Computed values

HISS run on K4Na2PBi (P-6m2) finished: lowest optical phonon frequency at Γ (imaginary shown as negative) = 49.20 cm^-1
DFT (PBEsol) run on monoclinic Al₃PAsSb (Cm, No. 8), +2.25% [010]/[001] shear strain finished: lowest optical phonon frequency at Γ (imaginary shown as negative) = 46.34 cm^-1
DFT (PBEsol) run on VMoSi3Ge (Cm), +3% biaxial strain in the (100) plane finished: lowest optical phonon frequency at Γ (imaginary shown as negative) = 166.0 cm^-1
DFT (PBEsol) run on monoclinic PbCO₂Cl (C2/m, No. 12) finished: lowest optical phonon frequency at Γ (imaginary shown as negative) = 35.44 cm^-1, average ε∞ = 4.744, mean long-wavelength refractive index = 2.178
r2SCAN+D3(BJ) run on triclinic ordered BiClI₁.₅Br₀.₅ (P1, No. 1) finished: lowest optical phonon frequency at Γ (imaginary shown as negative) = 31.98 cm^-1
DFT (r2SCAN) run on rhombohedral ordered Cd₀.₅Hg₀.₅S₀.₅Te₀.₅ (R3m, No. 160) finished: lowest optical phonon frequency at Γ (imaginary shown as negative) = 14.66 cm^-1
MACE-MPA-0+D3(BJ) (machine-learned potential) run on HgZn3Te4 (R3m) finished: lowest optical phonon frequency at Γ (imaginary shown as negative) = 22.19 cm^-1
hybrid DFT (HSE06) run on tetragonal Sr₂TaO₄ (I4/mmm, No. 139), at 2 gigapascals finished: lowest optical phonon frequency at Γ (imaginary shown as negative) = 93.70 cm^-1
DFT-LDA run on tetragonal Ba₂IrZnN (P4/mmm, No. 123) finished: lowest optical phonon frequency at Γ (imaginary shown as negative) = 29.36 cm^-1
MACE-MPA-0 (machine-learned potential) run on BaZnBiH (P3m1) finished: lowest optical phonon frequency at Γ (imaginary shown as negative) = 77.62 cm^-1
DFT (r2SCAN) run on Ge7Si (Cm) finished: lowest optical phonon frequency at Γ (imaginary shown as negative) = 66.55 cm^-1
hybrid DFT (HSE06) run on Sr2CdPSb (Cmc21), on the lattice of Sr2CdAsSb finished: lowest optical phonon frequency at Γ (imaginary shown as negative) = 51.78 cm^-1